First-principles data

Crystal	Space group	System	Method	Remark	Calculated bandgap [eV]	experiment
Cd4 Mg3 Se9 Zn2	Cm	-	HSE06@PBE	-	2.0	-
Pd1 Pt4 Ru1	P4/mmm	(110) face, 7.7 Å thick	LDA	-	0.0	-
Ba1 Fe2 Si2	I4/mmm	(101) face, 11.4 Å thick	HISS	-	0.0	-
kermesite (Sb2OS2)	-	sheet, 1 monolayer	HSE06+D3(BJ)	-	2.8	-
chalcopyrite CdSiAs2	-	-	PBE0	-	2.1	band gap = 1.55 eV (chalcopyrite, 298 K, direct)
Sn1 Te4 Zr1	-	sheet	HSE12s	-	0.0	-
Au2 Cs1 F7	C2/c	(001) face, 12.6 Å thick	HISS+SOC	-	5.1	-
Ni2 P3 V4	-	(010) film, film thickness ca. 10 Å, Miller–Bravais indices {10-10} in the underlying hexagonal lattice	HSE06	-	0.0	-
Na2 O4 W1	R-3	-	HSE06	-	6.2	-
BaAlSnH	P3m1	(11-20) surface, 11.4 Å film	HSE06	-	0.8	-
Nb2 Pt3	Immm	(001) face, 14.2 Å thick	r2SCAN	-	0.0	-
Mo1 Pt1 S6 Sn1	C2	-	GW (G0W0 from PBEsol)	-	0.5	-
Au1 Sb1 Sn3	P21/c	(001) face, 12.0 Å thick	HISS	-	0.0	-
Al2 B2 Co1 Mn2	Cmmm	(100) face, 5.7 Å thick	HSE12s	-	0.0	-
Mo1 Ni2 Si2	P4/mbm	(100) face, 16.8 Å thick	HISS	-	0.0	-
Ni1 Pt2 Ta1	Pmmn	(100) face, 8.8 Å thick	HSE06	-	0.0	-
Mo1 Pd1 V2	P4/mmm	(110) face, 8.7 Å thick	HSE06	-	0.0	-
Br1 F3 Pd1 Rb2	Amm2	(110) face, 3.6 Å thick	HISS	doubtful: the cells may differ in a second way, such as a distortion that only some of them made, so their differences needn't come from the stated change	5.0	-
Sr2Zn3O5	Immm	(010) surface, 6.3 Å film	r2SCAN+D3(BJ)	-	1.7	-
O6 Pb1 Ru1 Te1	P312	(11-20) face, 5.3 Å thick	HSE06	-	1.6	-
Ba3 Mn1 N3	P63/m	-	HSE06	-	0.0	-
Ba1 In4 Zn1	Cmcm	(110) face, 9.0 Å thick	HSE06	-	0.0	-
Bi1 Pd4 Pt1	C2/m	(010) face, 8.5 Å thick	HSE06	-	0.0	-
Ge1 Pt2 Sr1 Zn1	I-4m2	-	HSE06	-	0.0	-